With r2SCAN+rVV10, we obtain for CaPb4Te5 (space group No. 139) a band centre from the valence band top (filled shells, Te 5p) of -1.92 eV. With r2SCAN+rVV10, we obtain for SrLa2Te4 (space group No. 63) a band centre from the valence band top (filled shells, Te 5p) of -1.54 eV.